First-principles data

compound & space group & case & functional & result \\
\hline
Zn$_2$SiTe$_4$ & I$\bar{4}$2m, no. 121 & - & HSE06 + SOC & S$_a$ (undoped, 900 K) -14 μV/K; S$_c$ (undoped, 900 K) 44 μV/K \\
Ba$_3$In$_4$O$_9$ & R32, no. 155 & holes & HSE06 + SOC & (PF/τ)_max (300 K) 29 ×10¹⁰ W/(m K² s); (PF/τ)_max (600 K) 33 ×10¹⁰ W/(m K² s); (PF/τ)_max (900 K) 37 ×10¹⁰ W/(m K² s) \\